Simulation summary

Task: estimate the r²SCAN result for ordered CaRhGe0.5Si0.5 [P4mm].
Answer: free-carrier plasma frequency 3.79 eV, rms electron group velocity at E_F 4.89 ×10⁵ m/s, ρ_0λ product 17.3 ×10⁻¹⁶ Ω m², min. plasma freq. 3.67 eV, Drude plasma energy (maximum over directions) 3.86 eV and best-axis ρλ 16.3 ×10⁻¹⁶ Ω m²

Q: What does r²SCAN give for V12CrSi3 [Pmmm]?
A: The free-carrier plasma frequency is 2.21 eV, the rms electron group velocity at E_F is 1.54 ×10⁵ m/s, the ρ_0λ product is 17.0 ×10⁻¹⁶ Ω m², the min. plasma freq. is 2.08 eV, the Drude plasma energy (maximum over directions) is 2.39 eV and the best-axis ρλ is 15.0 ×10⁻¹⁶ Ω m².

Q: What does r²SCAN give for AuRh2Se4 [Fd-3m]?
A: The free-carrier plasma frequency is 2.19 eV, the rms electron group velocity at E_F is 2.38 ×10⁵ m/s and the ρ_0λ product is 26.3 ×10⁻¹⁶ Ω m².

Q: What does r²SCAN give for VMoNi [P4/nmm]?
A: The free-carrier plasma frequency is 4.45 eV, the rms electron group velocity at E_F is 3.84 ×10⁵ m/s, the ρ_0λ product is 10.4 ×10⁻¹⁶ Ω m², the min. plasma freq. is 4.26 eV, the Drude plasma energy (maximum over directions) is 4.55 eV and the best-axis ρλ is 9.59 ×10⁻¹⁶ Ω m².

Task: estimate the r2SCAN+rVV10 result for CoNb2Se6 [C2/m].
Answer: free-carrier plasma frequency 1.84 eV, rms electron group velocity at E_F 4.78 ×10⁵ m/s, ρ_0λ product 72.7 ×10⁻¹⁶ Ω m², min. plasma freq. 0.17 eV, Drude plasma energy (maximum over directions) 3.11 eV and best-axis ρλ 25.8 ×10⁻¹⁶ Ω m²

Task: estimate the r²SCAN result for Sc4SbN2S [P-6m2].
Answer: free-carrier plasma frequency 3.83 eV, rms electron group velocity at E_F 4.00 ×10⁵ m/s, ρ_0λ product 14.6 ×10⁻¹⁶ Ω m², min. plasma freq. 1.76 eV, Drude plasma energy (maximum over directions) 4.52 eV and best-axis ρλ 10.8 ×10⁻¹⁶ Ω m²

Q: What does r2SCAN+U give for V6O11F [C2]?
A: The free-carrier plasma frequency is 1.35 eV, the rms electron group velocity at E_F is 1.94 ×10⁵ m/s, the ρ_0λ product is 55.6 ×10⁻¹⁶ Ω m², the min. plasma freq. is 0.99 eV, the Drude plasma energy (maximum over directions) is 1.74 eV and the best-axis ρλ is 35.4 ×10⁻¹⁶ Ω m².

Q: What does r²SCAN give for VWMo4 [Cmmm]?
A: The free-carrier plasma frequency is 7.03 eV, the rms electron group velocity at E_F is 7.89 ×10⁵ m/s, the ρ_0λ product is 8.35 ×10⁻¹⁶ Ω m², the min. plasma freq. is 6.82 eV, the Drude plasma energy (maximum over directions) is 7.24 eV and the best-axis ρλ is 8.08 ×10⁻¹⁶ Ω m².